Computed values

Task: estimate the HSEsol result for orthorhombic lanthanum indate.
Answer: net moment 0.00 μB/atom

Task: estimate the DFT (r2SCAN) result for Tb15P14 (I4/m).
Answer: density 6.80 g/cm³, energy above competing phases -6 meV/atom and states at Fermi level 0.18 per eV per atom

Q: What does r²SCAN+D4 give for Ge3I4Br2 (P-3m1)?
A: The shear modulus is 8 GPa and the Young's modulus is 22 GPa.

Q: What does r²SCAN+U give for MoO2 (I41/amd)?
A: The shear modulus is 48 GPa and the Young's modulus is 133 GPa.

Q: What does hybrid DFT (HSE06) give for Ruddlesden-Popper barium orthoplumbate?
A: The net moment is 0.00 μB/atom.

Task: estimate the r²SCAN+rVV10 result for La2CsSbTe2 (P-3m1).
Answer: volume 40.0 Å³/atom

Task: estimate the DFT (r2SCAN) result for a neutral Cu vacancy in Cu3POSe3 (Cm) (Cu-rich conditions).
Answer: defect formation energy -0.53 eV

Q: What does hybrid DFT (HSE06) give for KAl2O2N (Amm2)?
A: The computed least direct gap is 5.24 eV.